formula, system, method, remark, E_ads (negative for stable adsorption) [eV]
NEt3 adsorbed on amorphous SiO2 with 4.1 OH per nm², "coverage 0.69 per nm², intact", HSE06-D3//r²SCAN+rVV10, "the same calculation in r2SCAN+rVV10 missed its lab check; one small patch, and a learned potential made the glass; the surface is metastable, as it has a lower form; at best metastable, as a reacted form is lower in r2SCAN+rVV10", -1.03